First-principles data

## SrPdF6 (R-3, rhombohedral), neutral Pd interstitial, 32-atom cell, from the pure elements
GGA-PBEsol results
remark: doubtful
formation energy: 1.8 eV

## Sr2Au2Al (C2/m, monoclinic), neutral Al vacancy, 30-atom cell, from the pure elements
GGA-PBEsol results
formation energy: 1.0 eV

## ZrTi2VN4 (F222), neutral V vacancy, 32-atom cell, from the pure elements
MS-PBEl results
remark: doubtful: it includes the strain energy of another functional's geometry
formation energy: 1.4 eV

## ordered Mg0.5Hg0.5S (Pmc2_1, orthorhombic), neutral Mg vacancy, 32-atom cell, from the pure elements
r²SCAN results
formation energy: 6.2 eV

## KCr3S5 (C2/m), neutral S vacancy (site 4 of 5), 36-atom cell, from the pure elements
r²SCAN results
remark: not the ground state
formation energy: 3.1 eV

## Ag3GeS4 (Pmn2_1, orthorhombic), neutral Ge vacancy, 32-atom cell, from the pure elements
GGA-PBEsol results
formation energy: 1.8 eV

## La5Pb3Sb (P63/mcm), neutral Pb vacancy, 36-atom cell, from the pure elements
r²SCAN results
formation energy: 2.9 eV

## Sn2PtS4Se2, neutral S vacancy (site 2 of 4) in a sheet, 27-atom cell, from the pure elements
SCAN+rVV10 results
remark: doubtful: it includes the strain energy of another functional's geometry
formation energy: 2.4 eV

## ordered Si0.5Ge0.25Sn0.25 (P3m1, trigonal), neutral antisite Sn on the Ge sublattice (next to 1 Si and 3 Sn), 36-atom cell, from the pure elements
r²SCAN results
formation energy: 0.6 eV

## TaWMo2N4 (C2), neutral W-on-Mo antisite (site 2 of 2), 24-atom cell, from the pure elements
r2SCAN+SOC results
formation energy: 0.5 eV

## ordered Hf0.5Zr0.5PdCuAl (P-4m2, tetragonal), neutral Hf vacancy, 32-atom cell, from the pure elements
GGA-PBEsol results
formation energy: 1.7 eV

## Sn7Ge9 (P1), neutral Ge-on-Sn antisite (site 4 of 7), 32-atom cell, Sn-rich
HSE06 results
remark: doubtful: it includes the strain energy of another functional's geometry
formation energy: -0.2 eV

## ordered W0.25Mo0.75S1.5Te0.5 (Pm, monoclinic), neutral Te interstitial, 24-atom cell, from the pure elements
HSE06 results
remark: doubtful: it includes the strain energy of another functional's geometry
formation energy: 3.1 eV

## Sn3P4 (R-3m, rhombohedral), neutral Sn vacancy (6-fold site), 28-atom cell, Sn-rich
GGA-PBEsol results
formation energy: 2.2 eV

## La6IrP2Se3 (P-1, triclinic), neutral La interstitial, 36-atom cell, from the pure elements
PET-OMat-S (machine-learned potential) results
formation energy: 3.5 eV

## Ga2B5N6As (Cm, monoclinic), neutral N vacancy (site 5 of 6), 42-atom cell, from the pure elements
LDA results
remark: doubtful: it includes the strain energy of another functional's geometry
formation energy: 3.4 eV

## Ta5Cu4Ge4 (P-1, triclinic), neutral antisite Ta on the Cu sublattice, 26-atom cell, from the pure elements
SevenNet-l3i5 (machine-learned potential) results
formation energy: 0.8 eV

## In2Al (Fddd), neutral Al-on-In antisite (13-fold site), 36-atom cell, In-rich
GGA-PBEsol results
formation energy: 0.1 eV

## Sr3Pd6Bi2Sb (P-3m1, trigonal), neutral antisite Sb on the Bi sublattice, 36-atom cell, from the pure elements
MACE-MPA-0 (machine-learned potential) results
formation energy: -0.3 eV

## Au7Ag2 (P-31m, trigonal), neutral Au vacancy (next to 2 Ag and 10 Au), 27-atom cell, Au-rich
r²SCAN results
formation energy: 0.6 eV

## Sc4RhZnGa2 (R-3m), neutral Ga vacancy, 32-atom cell, from the pure elements
HSE06 results
remark: doubtful: it includes the strain energy of another functional's geometry
formation energy: 1.8 eV

## TaNi9Si2 (P4/mmm, tetragonal), neutral antisite Si on the Ni sublattice (site 3 of 4), 48-atom cell, from the pure elements
GGA-PBEsol results
formation energy: 0.5 eV

## KTaO3 (C2/c, monoclinic), neutral Ta vacancy (6-fold site), 40-atom cell, from the pure elements
r2SCAN+rVV10 results
formation energy: 13.4 eV

## NbVC (P3m1), neutral C vacancy (next to 6 V), 36-atom cell, from the pure elements
HSE06 results
remark: doubtful: it includes the strain energy of another functional's geometry
formation energy: 3.4 eV

## Pt5InBi (P4/mmm, tetragonal), neutral Pt vacancy (12-fold site), 28-atom cell, from the pure elements
r2SCAN+SOC results
remark: doubtful: it includes the strain energy of another functional's geometry
formation energy: 0.6 eV

## Cu3Zn (C2/m, monoclinic), neutral Cu vacancy (site 2 of 3), 32-atom cell, Zn-rich
r²SCAN results
formation energy: 0.8 eV

## VNiP (P-62m, hexagonal), neutral Ni vacancy, 27-atom cell, from the pure elements
LDA results
remark: doubtful: it includes the strain energy of another functional's geometry
formation energy: 1.5 eV

## Sc3NiGa3Si2 (P31m, trigonal), neutral antisite Ga on the Si sublattice, 27-atom cell, from the pure elements
r²SCAN results
formation energy: -0.1 eV

## Ba3Cu2Fe2O5Se2 (I4/mmm, tetragonal), neutral antisite Fe on the Cu sublattice, 28-atom cell, from the pure elements
HSE06 results
remark: not the ground state; doubtful: it includes the strain energy of another functional's geometry
formation energy: 0.4 eV

## Pb2Ti4O9F2 (C2/m), neutral Pb interstitial, 34-atom cell, from the pure elements
r²SCAN results
formation energy: 5.2 eV

## cooperite (PtS), neutral Pt vacancy, under +1.5% of biaxial strain in the (001) plane, 32-atom cell, Pt-rich
GGA-PBEsol results
formation energy: 2.3 eV

## Zr4Ru (I4/m), neutral Ru-on-Zr antisite, 25-atom cell, Ru-rich
PET-OMat-S (machine-learned potential) results
formation energy: 0.0 eV